Simulation summary

formula & symmetry & system & functional & remark & result \\
\hline
diamond cubic silicon & Fd$\bar{3}$m & Ru at an interstitial site, charge -1, spin 1/2, about D2d symmetry, nucleus: Ru with 10 Si at 2.44 to 2.73 Å, part of the defect and with the most spin & HSE & not checked against measurements & ¹⁰¹Ru quadrupole coupling constant C$_Q$ -85.3 MHz; η 0.00 \\
monoclinic HfO2 & P21/c & Ru on Hf's site, charge 0, spin 1, about C1 symmetry, nucleus: Ru with 6 O at 1.92 to 2.19 Å, part of the defect and with the most spin & DD-PBE0 on HSE06 geometries & not checked against measurements & ¹⁰¹Ru quadrupole coupling constant C$_Q$ -231 MHz \\
zincite (zinc oxide) & - & Zn-site Ru, charge +3, spin 1/2, about Cs symmetry, nucleus: Ru with 5 O at 1.77 to 2.08 Å, part of the defect and with the most spin & HSE & not checked against measurements & ¹⁰¹Ru quadrupole coupling constant C$_Q$ -289 MHz; η 0.89 \\
c-indium oxide & - & In-site Ru, charge +2, spin 3/2, on the In site with 6 O at a mean 2.18 Å, about S6 symmetry, nucleus: Ru with 6 O at 1.96 to 1.97 Å, part of the defect and with the most spin & DD-PBE0 on HSE06 geometries & not checked against measurements & ¹⁰¹Ru quadrupole coupling constant C$_Q$ 52.2 MHz \\